According to r2SCAN meta-GGA, S on C's site next to interstitial C in 4H-SiC (P63mc) (on the hexagonal site of C, net spin 0 μB at charge +2 and 1 μB at charge +1) (remark: it has rearranged away from the named sites; the pair isn't bound at some charges) has a total mass-weighted distortion ΔQ (+2/+1) of 3.48 amu^½ Å and a largest atomic displacement between the +2 and +1 charge states of 0.42 Å.

According to HISS, Os_{Mg} in MgO (net magnetization 1 μB (q = +1), 0 μB (q = 0)) has a total mass-weighted distortion ΔQ (+1/0) of 1.06 amu^½ Å and a largest atomic displacement between the +1 and 0 charge states of 0.09 Å.

At the HSE06 hybrid DFT level, Au_{Si} in zinc-blende SiGe (F-43m) (ordered compound, not a random alloy, M_tot(q = +1) = 2 μB, M_tot(q = 0) = 1 μB) (remark: the spin is unsure) shows a total mass-weighted distortion ΔQ (+1/0) of 2.27 amu^½ Å and a largest atomic displacement between the +1 and 0 charge states of 0.10 Å.

According to HSE06 hybrid DFT, near-interface O vacancy in HfSiO4/Si(001) (depth 2.7 Å in a-HfSiO4 from interface 1, top Si(001) face/HfSiO4, site bound to 1 Si and 2 Hf) (remark: one site in one model; a metastable level; includes a wider rearrangement of the stack; this method missed its lab check; includes rebonding) has a mass-weighted distortion ΔQ (+1/0) of 22.8 amu^½ Å.